Calculated properties

Crystal & Space group & Method & Remark & Ga$_3$Al$_2$B$_3$P$_8$–In$_3$Al$_2$B$_3$P$_8$ mixing energy (P222 endmembers as reference) [meV atom⁻¹] \\
\hline
InGa2Al2B3P8 & P2 & HSE06 & doubtful: it includes the strain energy of another functional's geometry & 4.475 \\